DFT results

With r2SCAN, we obtain for Y3Ni7Ga2 in R-3m a shear modulus of 62.5 GPa, an E-modulus of 162 GPa, a negative ratio of transverse to axial strain of 0.30, a mass density of 7.61 g/cc, a hydrostatic bulk modulus of 133 GPa and a universal anisotropy index A^U of 0.21. Calculations on Ir2EuB2 in Fddd with r2SCAN yield a shear modulus of 68.2 GPa, an E-modulus of 182 GPa, a negative ratio of transverse to axial strain of 0.34, a mass density of 12.3 g/cc, a hydrostatic bulk modulus of 187 GPa and a universal anisotropy index A^U of 1.2. Calculations on 3R-CaSi2 in R-3m with r2SCAN yield a shear modulus of 50.9 GPa, an E-modulus of 122 GPa, a negative ratio of transverse to axial strain of 0.20, a mass density of 2.38 g/cc, a hydrostatic bulk modulus of 66.7 GPa and a universal anisotropy index A^U of 0.07. In experiments on CaSi2 (C12, R-3m), the density is 2.5 g/cm³. With r2SCAN, we obtain for InNi5Se in P4/mmm a shear modulus of 49.9 GPa, an E-modulus of 136 GPa, a negative ratio of transverse to axial strain of 0.36, a mass density of 8.92 g/cc, a hydrostatic bulk modulus of 163 GPa and a universal anisotropy index A^U of 0.52.